DFT results

Compound	System	Method	Remark	Result
amorphous SiO₂ with 4.1 OH/nm²	reaction WCl5 → WCl4* + Cl*, supercell area of 1.45 nm²	r²SCAN+rVV10	one patch of a glass that a learned potential made; the slab has a lower form	Bader charge on the reacting Si atom in the transition state 3.24 e; Bader charge on the reacting O atom in the transition state -1.52 e; Bader charge on the reacting W atom in the transition state 2.34 e; Bader charge on the reacting Cl atom in the transition state -0.58 e
amorphous Si₃N₄ with 4.3×10¹⁴ cm⁻² NH₂ and 4.3×10¹⁴ cm⁻² NH	reaction [C6H5S]* + HfCl4 → Cl* + [C6H5S]HfCl3 at a full inhibitor layer of benzenethiol (bound by PhSH + NH2* → C6H5S* + NH3; 3.4 per nm²), less one molecule per cell,, supercell area of 1.16 nm²	r²SCAN+rVV10	an unconfirmed saddle; one patch of a glass that a learned potential made; the slab has a lower form	Bader charge on the reacting Si atom in the transition state 2.94 e; Bader charge on the reacting S atom in the transition state -0.47 e; Bader charge on the reacting Hf atom in the transition state 2.44 e; Bader charge on the reacting Cl atom in the transition state -0.69 e